Calculated properties

Formula, Symmetry, Method, Weiss constant θ [K]
KLiFe2P2, P4mm, r2SCAN, -1300
Na2RuBr6, P21/c, r2SCAN+rVV10, 7.3